| compound | space group | case | functional | strain perpendicular to the (0001) plane [%] |
|---|---|---|---|---|
| trigonal GeSi3O8 | P3, No. 143 | -2.4% biaxial strain in the (0001) plane | GGA-PBEsol | 0.617 |
| trigonal Mg2AsCl | P3m1, No. 156 | +2.4% biaxial strain in the (0001) plane | GGA-PBEsol | -1.246 |
| 4H-SiC | P63mc | +1.6% biaxial strain in the (0001) plane | GGA-PBE | -0.290 |
| hexagonal Si3As3N | P6_3/m, No. 176 | -1.5% biaxial strain in the (0001) plane | r²SCAN | 1.412 |
| α-quartz SiO2 | P3_221, No. 154 | -3% biaxial strain in the (0001) plane | GGA-PBE | 0.622 |
| trigonal CdMgTe2 | P3m1, No. 156 | +1.6% biaxial strain in the (0001) plane | GGA-PBEsol | -1.347 |
| trigonal Co6Pd | P-3m1, No. 164 | +0.75% biaxial strain in the (0001) plane | GGA-PBEsol | -0.461 |
| Hf2TiC3 | P-3m1 | +1.5% biaxial strain in the (0001) plane | GGA-PBE | -0.818 |